Ga4Bi3As (space group I-42m); Meep, on r²SCAN; wire-grid polarizer extinction ratio at 365 nm: 54.8 dB; wire grid polarizer transmission (365 nm): 59 %
HgCdAs2P2 (space group C2), gap: HSE06, wavelength: 365, period: 100, width: 27, height: 150; Meep, on r²SCAN+rVV10 with the gap of HSE06; wire-grid polarizer extinction ratio at 365 nm: 46.8 dB; wire grid polarizer transmission (365 nm): 66 %
Bi2SeS2 (space group Pnma); Meep, on r²SCAN with the gap of HSE06; wire-grid polarizer extinction ratio at 365 nm: 53.5 dB; wire grid polarizer transmission (365 nm): 55 %
NaBa3Pd3Si20 (space group Pm-3n); Meep, on r²SCAN; wire-grid polarizer extinction ratio at 365 nm: 36.2 dB; wire grid polarizer transmission (365 nm): 64 %
W4Cu2Ga7Al2Ge (space group P-42m); Meep, on r²SCAN; wire-grid polarizer extinction ratio at 365 nm: 51.9 dB; wire grid polarizer transmission (365 nm): 59 %
Ag3Ru4Te8Cl3 (space group Pmn21), gap: HSE06, wavelength: 365, period: 100, width: 30, height: 150; Meep, on r²SCAN with the gap of HSE06; wire-grid polarizer extinction ratio at 365 nm: 40.1 dB; wire grid polarizer transmission (365 nm): 62 %
LiCuO2 (space group R-3m); Meep, on r²SCAN+U with the gap of HSE06; wire-grid polarizer extinction ratio at 365 nm: 42.9 dB; wire grid polarizer transmission (365 nm): 59 %
W2MoReC4 (space group Amm2), gap: HSE06, wavelength: 365, period: 100, width: 30, height: 150; Meep, on PBEsol; wire-grid polarizer extinction ratio at 365 nm: 64.5 dB; wire grid polarizer transmission (365 nm): 58 %
Pb2FeMoO6 (space group C2/m); Meep, on r²SCAN+U with the gap of HSE06; wire-grid polarizer extinction ratio at 365 nm: 11.3 dB; wire grid polarizer transmission (365 nm): 79 %
Y2AlGe2 (space group Immm); Meep, on r²SCAN; wire-grid polarizer extinction ratio at 365 nm: 31.9 dB; wire grid polarizer transmission (365 nm): 65 %
Ag2CuO4 (space group P21/c); Meep, on r²SCAN+U with the gap of HSE06; wire-grid polarizer extinction ratio at 365 nm: 34.4 dB; wire grid polarizer transmission (365 nm): 64 %
Sr4YRh5Al20Si10 (space group P4/m); Meep, on r²SCAN; wire-grid polarizer extinction ratio at 365 nm: 35.0 dB; wire grid polarizer transmission (365 nm): 65 %